Computed values

According to DFT (PBE), CdAl13Co2 (Amm2, orthorhombic) (+1% biaxial strain in (001), no Poisson relaxation) has an average nearest-neighbor distance of 2.551 Å, a shortest Co nearest-neighbour distance of 2.420 Å and a longest Co–X distance (X = first-shell neighbor) of 2.804 Å.

At the DFT (PBE) level, TiBaS2H2 (Pmm2, orthorhombic) (in the unit cell of BaTiSe2H2) shows an average nearest-neighbor distance of 2.248 Å and an average first-shell bond length around the S site of 2.795 Å.

At the DFT (PBE) level, bcc Fe (Im-3m) (+3% biaxial strain in the (001) plane, other dimensions held) shows an average nearest-neighbor distance of 2.505 Å, a shortest Fe nearest-neighbour distance of 2.505 Å and a longest Fe–X distance (X = first-shell neighbor) of 2.505 Å.

According to rev-vdW-DF2, Pb7GeO8 (Cm, monoclinic) (in the unit cell of Sn7GeO8) has an average nearest-neighbor distance of 2.209 Å and a ⟨d_NN⟩ (Pb site, 4-fold coordination) of 2.369 Å.

At the r2SCAN meta-GGA level, sphalerite-type CdSe (applied [001]–[110] shear of +0.75%) shows an average nearest-neighbor distance of 2.651 Å, a shortest Cd nearest-neighbour distance of 2.651 Å and a longest Cd–X distance (X = first-shell neighbor) of 2.654 Å.

At the DFT (PBEsol) level, SnMgSSe (R3m, rhombohedral) (in the unit cell of MgPbSSe) shows an average nearest-neighbor distance of 2.765 Å and a ⟨d_NN⟩ (Sn site, 6-fold coordination) of 2.955 Å.

At the r2SCAN+D3(BJ) level, InGaSe2 (R3m) (+4.5% uniaxial strain along [1-100], other dimensions held) shows an average nearest-neighbor distance of 2.569 Å, a shortest In nearest-neighbour distance of 2.622 Å and a longest In–X distance (X = first-shell neighbor) of 2.641 Å.

According to r2SCAN meta-GGA, Ag3SBr (R3) (on the lattice of Ag3SI) has an average nearest-neighbor distance of 2.625 Å and a ⟨d_NN⟩ (Br site, 6-fold coordination) of 3.077 Å.

At the DFT (PBE) level, NiCoFeTi (P4mm, tetragonal) (in the unit cell of TiFeCoPt) shows an average nearest-neighbor distance of 2.545 Å and a ⟨d_NN⟩ (Ni site, 14-fold coordination) of 2.787 Å.

At the r2SCAN meta-GGA level, a sheet of ZrTe2I2 shows an average nearest-neighbor distance of 2.858 Å, a geometric thickness (center to center of the outermost atoms) of 4.737 Å, a lattice constant a of 7.492 Å, a b-axis length of 13.50 Å and a ⟨d_NN⟩ (Zr site, 8-fold coordination) of 3.018 Å.

At the DFT (PBEsol) level, CdSnAs2 (I-42d) (on the lattice of CdGeAs2) shows an average nearest-neighbor distance of 2.535 Å and a ⟨d_NN⟩ (Sn site, 4-fold coordination) of 2.536 Å.

According to DFT (PBEsol), Cd2Y2RbKAs4 (Cm, monoclinic) (+3% biaxial strain in (001), no Poisson relaxation) has an average nearest-neighbor distance of 2.905 Å, a shortest Rb nearest-neighbour distance of 3.374 Å and a longest Rb–X distance (X = first-shell neighbor) of 4.364 Å.

At the DFT (PBE) level, NbTaC2 (R-3m) (on the lattice of NbVC2) shows an average nearest-neighbor distance of 2.164 Å and a ⟨d_NN⟩ (Ta site, 6-fold coordination) of 2.162 Å.

According to PBE+D3(BJ), MoW3S4Se4 (Cm, monoclinic) (applied [001]–[010] shear of +3%) has an average nearest-neighbor distance of 2.440 Å, a shortest Se nearest-neighbour distance of 2.514 Å and a longest Se–X distance (X = first-shell neighbor) of 2.543 Å.

According to DFT (PBE), Zn3P2O8 (C2/c, monoclinic) (+2.4% [010] uniaxial strain, lateral dimensions fixed) has an average nearest-neighbor distance of 1.640 Å, a shortest Zn nearest-neighbour distance of 1.930 Å and a longest Zn–X distance (X = first-shell neighbor) of 2.039 Å.

According to PBE+D3(BJ), 2H-WSe2 (-3.6% [0001] uniaxial strain, lateral dimensions fixed) has an average nearest-neighbor distance of 2.530 Å, a shortest Se nearest-neighbour distance of 2.530 Å and a longest Se–X distance (X = first-shell neighbor) of 2.530 Å.